Q: What does MS1 give for Ta4GaTe2Se2S4 (Imm2) (remark: doubtful: the cell and its end members may not have kept one structure)?
A: The alloy formation enthalpy from the F-43m parent compounds Ta4GaTe4S4 and Ta4GaSe4S4 is 5.268 meV/atom.

Q: What does DSH give for In5AlP6 (Pm)?
A: The calculated bandgap energy is 1.74 eV.

Q: What does vdW-DF2 give for InGa2Al3Sb6 (R3)?
A: The calculated bandgap energy is 0.21 eV.

Task: estimate the DFT-r2SCAN result for Nb5Sn (C2/m).
Answer: D(E) averaged from about 0.4 eV below to about 0.4 eV above EF 0.803 states/eV per atom